Calculated properties

Compound; Case; Theory; Remark; Result
an isolated pair of neutral N and Br atoms; lowest electronic state found, classical scattering by the repulsive part of the potential, Br striking N at rest, by laboratory energy; scalar-relativistic r²SCAN; not checked against measurements; "nuclear stopping cross section (at 670 eV) 429 eV Å²; nuclear stopping cross section (at 2011 eV) 748 eV Å²; nuclear stopping cross section (at 6705 eV) 1140 eV Å²; nuclear stopping cross section (at 20114 eV) 1490 eV Å²"
gaseous BBr2I; name: dibromoiodoborane; r²SCAN-D4//ωB97X-D3(BJ); -; adiabatic ionization energy 9.46 eV